Calculated properties

With HSE06, we obtain for a pair made of interstitial N and a Ta-for-Hf substitution (N_i–Ta_Hf) in monoclinic hafnium oxide in No. 14 (charge -3, spin 1/2, about C1 symmetry, nucleus: O with 3 Hf at 2.04 to 2.19 Å, part of the defect, 3.21 Å from the atom with the most spin) a ¹⁷O A_iso of -8.77 MHz, an A_dip(¹⁷O) (A∥ = A_iso + 2A_dip) of -4.39 MHz, a ¹⁷O nuclear quadrupole coupling e²Qq/h of 2.05 MHz, a nuclear quadrupole coupling asymmetry η of 0.89, an integrated spin magnetization in the atom's Voronoi volume of 0.035 electrons and an integrated s spin density inside the atomic PAW sphere of 0.001 electrons.